Simulation summary

Crystal  Space group  Functional  Remark  Enthalpy of formation [eV/atom]
RhIr2Al3  P4/mmm  rSCAN  doubtful: it includes the strain energy of another functional's geometry  -1.05